First-principles data

[DFT-r2SCAN] substitutional Al on Ti sites at the (131) twin boundary of C54-TiSi2, one solute atom per 0.73 nm², substituted for Ti lying 1.3 Å from the boundary plane, a and c taken as the shortest and longest axes (remark: not checked against measurements): segregation energy from substitutional solution in the TiSi2 bulk (negative when the solute is bound) = -0.22 eV